Calculated properties

Within DFT (PBEsol), the (110) surface of Ca3Mg2Al (P4/mmm) (5.4 Å film) is found to have an electron work function of 2.95 eV.
Within hybrid DFT (HSE06), a neutral Sb vacancy in InAl4P4Sb (R3m) (40-atom cell, from the pure elements) (remark: doubtful: it includes the strain energy of another functional's geometry) is found to have a defect formation energy of 2.84 eV.
Within PBEsol+DMFT, Co₂GaGe₂ (P3̄m1, #164) is found to have a largest paramagnetic-state d-shell local moment at long times of 0.062 Bohr magnetons and a largest instantaneous d-electron local moment of 1.345 Bohr magnetons.
Within TM, a (112̄0) slab of HgSbAs (R3m, #160) (film thickness 9.7 Å) (remark: doubtful: it includes the strain energy of another functional's geometry) is found to have a surface energy σ of 0.38 J/m^2.
Within DFT (PBEsol), Rb₂SrSn₂Se₄ (C2/m, #12) is found to have a Debye temperature derived from elastic moduli of 159.4 K.
BaPd₄Bi₂ (P4₂/mnm, #136) was studied in HISS, where its average DOS within approximately ±0.4 eV of the Fermi level equals 0.389 states/eV per atom.
The (110) surface of MoCr (Pm-3m) (8.4 Å film) was studied in HSE12s, where its electron work function equals 4.80 eV.
Within DD-r²SCANH, ordered RbCl₀.₇₅Br₀.₂₅ (I4/mmm, #139) is found to have a calculated maximum bandgap in the neighbourhood of the Fermi energy of 8.119 eV and a calculated energy of the lowest unoccupied state relative to the highest occupied state of 8.119 eV.